Simulation summary

At the HSE06 level, the (110) surface of Mn2Fe3Co2 (C2/m) (3.8 Å film) shows a magnetic moment of 3.19 Bohr magnetons per atom. According to GGA-PBEsol, the Na_{Sb} defect in SnSb2Te4 (R-3m, no. 166) (1 out of 8) (remark: doubtful: it includes the strain energy of another functional's geometry) has a ΔE_sub of -0.74 eV. At the M11 level, the Cl_{Se} defect in NaAlSe2 (I-42d, no. 122) (1 out of 16) (remark: doubtful) shows a computed maximum bandgap in the neighbourhood of the Fermi energy of 4.019 eV. According to GGA-PBEsol, a (010) slab of BaSrGe2 (Pmc21, no. 26) (6.3-Å-thick slab) has a workfunction of 2.23 eV. According to r²SCAN, CsRbK4Br6 (C2/m, no. 12) has a D_calc of 3.035 g cm⁻³, a mean nearest-neighbour distance of 3.343 Å, a lattice constant a of 25.00 Å, a b lattice parameter of 4.780 Å, a lattice constant c of 8.290 Å and a lattice angle β of the conventional cell of 109.3 degrees. According to LDA, the Cd_{Ru} defect in CsCl-type ruthenium monoaluminide (1 out of 16) has a near-Fermi-level density of states (DOS, window half-width ≈ 0.4 eV) of 0.699 states/eV per atom. According to HSE06, GaAl7N8 (Fmm2) has a computed maximum bandgap in the neighbourhood of the Fermi energy of 4.346 eV and a computed E_gap (HOMO-LUMO) of 4.346 eV. According to r²SCAN, a (110) slab of Cs2TcBr6 (Fm-3m, no. 225) (7.4-Å-thick slab) has a mean nearest-neighbour distance of 2.769 Å, a vertical distance between the film's topmost and bottommost nuclei of 7.134 Å and a minimum interatomic distance of 2.487 Å. According to r²SCAN, a (0001) slab of Sc4RhNi2 (R-3m, no. 166) (7.2-Å-thick slab) has a mean nearest-neighbour distance of 2.684 Å, a vertical distance between the film's topmost and bottommost nuclei of 5.447 Å and a minimum interatomic distance of 2.654 Å. At the rVV10 level, the Sb_{Se} defect (next to 3 Zr) in ZrSn3S6Se2 (P3m1, no. 156) (1 out of 6) shows a ΔE_sub of 2.43 eV. At the r²SCAN level, a (001) slab of La2WN4 (Fddd, no. 70) (9.8-Å-thick slab) shows a CBM depth below vacuum of 3.44 eV. According to r2SCAN+D4, a (100) slab of Hg3Zn2Te5 (Imm2, no. 44) (6.7-Å-thick slab) has an E_vac − E_VBM of 5.24 eV. At the HSE06 level, a neutral Ga vacancy (site 3 of 3) in Ga3BAs4 (P1) (32-atom cell) shows a computed maximum bandgap in the neighbourhood of the Fermi energy of 0.716 eV and a computed E_gap (HOMO-LUMO) of 0.000 eV. According to SevenNet-l3i5 (machine-learned potential), the neutral V_{Mg} defect (next to 1 S and 3 Te) in Mg2Cd3S4Te (R3m, no. 160) (40 atoms per supercell, pure elements as reference) has a defect formation enthalpy ΔHf of 2.83 eV. At the WC level, a (010) slab of CsVCl6 (C2/m, no. 12) (17.2-Å-thick slab) (remark: doubtful: it includes the strain energy of another functional's geometry) shows an E_surf of 0.04 J/m^2. According to HSE06, a (100) slab of LuCuO3 (Pnma, no. 62) (9.1-Å-thick slab) has an E_surf of 1.03 J/m^2. At the vdW-DF2 level, the Mo_{Zr} defect (13-fold site) in Co2Zr3Si4 (C2/m, no. 12) (1 out of 9) shows a near-Fermi-level density of states (DOS, window half-width ≈ 0.4 eV) of 0.661 states/eV per atom. According to GGA-PBEsol, the neutral V_{Ta} defect in TiTa2Ru6Al3 (P-3m1, no. 164) (36 atoms/cell) has a near-Fermi-level density of states (DOS, window half-width ≈ 0.4 eV) of 0.654 states/eV per atom. According to GGA-PBEsol, a (10-11) film of MgB2 (about 11 Å thick, with Sc for the outermost Mg) has a computed energy gap of 0.00 eV. At the TM level, the neutral As_{Al} defect (next to 4 P) in GaAl3P3As (Amm2, no. 38) (32 atoms/cell) (remark: doubtful) shows a computed maximum bandgap in the neighbourhood of the Fermi energy of 0.299 eV. At the GGA-PBEsol level, the Cu_{Zn} defect in Rb3ZnH5 (I4/mcm, no. 140) (1 out of 4) shows a total spin moment per cell of 0.996 μB and a highest spin moment of any atom of 0.297 μB. According to GGA-PBEsol, MnFe2Ni2 (R-3m, no. 166) has a magnetic moment of 1.48 Bohr magnetons per atom. At the GGA-PBEsol level, a (010) slab of ZnBi2O4 (C2/m, no. 12) (5.1-Å-thick slab) shows a computed direct gap Eg,dir of 1.897 eV. At the HSE06 level, Ca5InSi2 (Fmmm) shows a near-Fermi-level density of states (DOS, window half-width ≈ 0.4 eV) of 0.465 states/eV per atom. According to HSE06, CaCd3O2S2 (Pmm2, no. 25) has a D_calc of 5.479 g cm⁻³, a mean nearest-neighbour distance of 2.292 Å, a lattice constant a of 3.840 Å, a b lattice parameter of 4.577 Å, a lattice constant c of 8.163 Å and an average Ca nearest-neighbor distance of 2.295 Å. According to HSE06+D3(BJ), the neutral S_{W} defect (next to 6 S) in WSTe (P-6m2, no. 187) (24 atoms/cell) has a computed E_gap (HOMO-LUMO) of 0.000 eV. At the r²SCAN level, the neutral Pd_{Ca} defect in Ca2PdNi3As4 (P-4m2, no. 115) (30 atoms/cell) shows an average outward movement of the atoms coordinating the defect site of -0.014 Å and a displacement d_max of the most displaced host atom of 0.055 Å. At the GGA-PBEsol level, NaLiTi2Ir2Sn2 (P-4m2) shows a mean atomic volume of 15.8 Å³/atom. At the DD-r2SCANH level, KNaLiRhH6 (F-43m, no. 216) shows a computed energy gap of 5.18 eV. According to PBEsol+DMFT, NaTi2TaO6 (R-3) has a highest long-lived on-site d-electron moment in the paramagnetic (PM) phase of 0.141 μB and a maximum instantaneous local moment of a d shell of 1.280 μB. At the GGA-PBEsol level, the Pt_{Pd} defect (5-fold site) in La2Pd3ZnSn4 (C222, no. 21) (1 out of 9) shows a near-Fermi-level density of states (DOS, window half-width ≈ 0.4 eV) of 0.437 states/eV per atom. At the PBEsol+U level, Li2CrF6 (P42/mnm) shows a highest spin moment of any atom of 2.042 μB.